DFT results

4H-SiC (space group P63mc), Ga on C's site, 4H polytype, hexagonal (h) C site, neutral, 1 unpaired electron by HSE06 (partly with r2SCAN force constants) + T-matrix (remark: not checked against measurements; leaves out scattering by the defect's spin or reorientation; rough, as its electronic state depends on the k-points) → minimum resonant phonon-scattering frequency, sharp or broad, from the phase shifts δ(ω) 3.7 THz